Within DFT (PBEsol), Ba1 Mg1 Si1 Sn2 (I-4m2) is found to have a B0 of 43 GPa.